DFT results

* CdZnO2 in P-4m2, neutral O vacancy (next to 4 Cd), 32-atom cell: r²SCAN mean outward shift of the defect site's first shell of neighbours -0.258 Å, largest shift of a host atom 0.258 Å
* Sc2YN3 in No. 63: TASK theoretical smallest direct gap 1.431 eV
* TeSe2, Ga substituting for Te in a sheet, 1 in 16: AM05 work function 5.65 eV
* HfSeHBr in No. 160, two-dimensional crystal, 1 layer: rev-vdW-DF2 mean electron mass 0.41 m_e
* IrMgSrGe2 in No. 119: r²SCAN density of states within about 0.4 eV of the Fermi level 0.525 states/eV per atom
* InRh2La2 in No. 64: r²SCAN volume 23.8 Å³/atom
* SnAlMg14 in No. 38, Al_Mg⁰ center (site 2 of 7), 32-atom cell, from the pure elements: r2SCAN-L (remark: doubtful: it includes the strain energy of another functional's geometry) defect formation energy 0.20 eV
* Zn4CdS5 in No. 8, H_i⁰ center, 30-atom cell, from the pure elements: HSE06 (remark: doubtful: it includes the strain energy of another functional's geometry) defect formation energy 2.62 eV
* SnPd6Te2 in No. 157, Br_Te center, 1 in 12: r2SCAN-L density of states within about 0.4 eV of the Fermi level 0.439 states/eV per atom
* Sn7Rh5 in No. 107, Sn_Rh⁰ center (10-fold site), 36-atom cell: r2SCAN+rVV10 density of states within about 0.4 eV of the Fermi level 0.331 states/eV per atom
* SnSi5C6 in No. 21: MS1 theoretical widest gap near the Fermi level 1.765 eV, theoretical gap between filled and empty levels 1.765 eV
* (0001)-oriented ZrHf2Sc2 surface in No. 166, 13.0 Å film: HSE06 theoretical band gap 0.00 eV
* CuLaCa2Ba in No. 123, Va_Ba⁰ center, 30-atom cell: PBEsol mean outward shift of the defect site's first shell of neighbours -0.080 Å, largest shift of a host atom 0.301 Å
* (110)-oriented CuAuTiHf surface in No. 99, 6.9 Å film: r2SCAN+SOC work function 4.37 eV
* W3Mo3Al2 in Pmm2: r²SCAN theoretical band gap 0.00 eV
* SnAg2La in No. 194: HSE12 theoretical band gap 0.00 eV
* (100)-oriented CrRbCl3 surface in No. 15, 12.0 Å film: HSE06 (remark: not the ground state) electron affinity 1.96 eV
* Ga4Cu7Au3 in No. 2, Au_Ga⁰ center (next to 4 Au and 6 Cu), 28-atom cell, from the pure elements: PBEsol defect formation energy 0.25 eV
* (110)-oriented Al3Ni2V surface in No. 123, 3.9 Å film: WC (remark: doubtful: it includes the strain energy of another functional's geometry) surface energy 2.05 J/m2
* Cu2PtSc4Mg in No. 166, Va_Sc⁰ center (8-fold site), 32-atom cell, from the pure elements: r2SCAN-L (remark: doubtful: it includes the strain energy of another functional's geometry) defect formation energy 1.65 eV
* Zn2CaSrCl8 in No. 82: PBEsol+U (remark: doubtful: it includes the strain energy of another functional's geometry) energy of mixing from SrZnCl4 and CaZnCl4 in the I41/a structure 2.759 meV/atom
* K2H2MnOF5 in P21/m: r²SCAN (remark: not the ground state; doubtful) theoretical widest gap near the Fermi level 1.318 eV
* InBiAg2S4 in No. 31: DD-RSH-CAM theoretical widest gap near the Fermi level 2.084 eV, theoretical gap between filled and empty levels 2.084 eV
* AlGaCo2Ir2Ti2 in No. 115, Mg_Ti center (site 1 of 2), 1 in 8: SevenNet-l3i5 (machine-learned potential) substitution energy 0.93 eV